{"compound": "tetragonal BaIn6Sn2", "space_group": "P4/mmm, no. 123", "method": "PET-OMAD-S (machine-learned potential)", "remark": "doubtful: it relaxed to a cell whose proportions differ from the given one's by over 8%", "Hill-averaged shear modulus GH [GPa]": 5.91, "modulus of elasticity (Hill average) [GPa]": 16.84, "elastic constant C11 [GPa]": 42.54, "elastic constant C12 [GPa]": 30.57, "elastic constant C13 [GPa]": 37.18, "elastic constant C33 [GPa]": 47.00}
{"compound": "tetragonal Ta5Fe", "space_group": "P4/mmm, no. 123", "method": "EAM (force field)", "Hill-averaged shear modulus GH [GPa]": 59.67, "modulus of elasticity (Hill average) [GPa]": 160.6, "elastic constant C11 [GPa]": 207.6, "elastic constant C12 [GPa]": 152.8, "elastic constant C13 [GPa]": 145.1, "elastic constant C33 [GPa]": 263.1}
{"compound": "orthorhombic Y3Ge7", "space_group": "Cmmm, no. 65", "method": "PET-OMat-S (machine-learned potential)", "Hill-averaged shear modulus GH [GPa]": 36.36, "modulus of elasticity (Hill average) [GPa]": 93.13, "isotropic Poisson ratio (VRH)": 0.281, "longitudinal acoustic velocity (polycrystalline average) [km s⁻¹]": 4.399, "isotropic aggregate VS [km s⁻¹]": 2.428, "θD from the mean sound velocity [K]": 292.6}
{"compound": "hexagonal BaAu3Ni2", "space_group": "P6/mmm, no. 191", "method": "DFT-r2SCAN", "Hill-averaged shear modulus GH [GPa]": 40.52, "modulus of elasticity (Hill average) [GPa]": 108.0, "elastic constant C11 [GPa]": 139.9, "elastic constant C12 [GPa]": 77.71, "elastic constant C13 [GPa]": 91.82, "elastic constant C33 [GPa]": 185.0}